Simulation summary

| Formula | Symmetry | Case | Method | Remark | Result |
|---|---|---|---|---|---|
| monoclinic zirconium(IV) oxide | - | N–Nb complex (NO–NbZr), charge -1, spin 1/2, on the O site with 4 Zr at a mean 2.21 Å, about C1 symmetry, nucleus: Zr with 6 O at 2.07 to 2.31 Å and 1 N at 2.19 Å, 3.34 Å from the atom with the most spin | HSE06 hybrid DFT | not checked against measurements | quadrupole coupling eQVzz/h of ⁹¹Zr 32.3 MHz; field-gradient asymmetry η 0.88 |
| HfZrO4 | Pc | Mg on Hf's site next to Y on Hf's site, polar orthorhombic phase, Hf and Zr in alternate (001) planes, charge 0, spin 1/2, about C1 symmetry, nucleus: Zr with 7 O at 2.05 to 2.27 Å, 2.09 Å from the atom with the most spin | r²SCAN on HSE06 geometries | a lower, rearranged state exists | quadrupole coupling eQVzz/h of ⁹¹Zr 25.8 MHz; net spin on the atom (in its Voronoi cell) -0.014 electrons |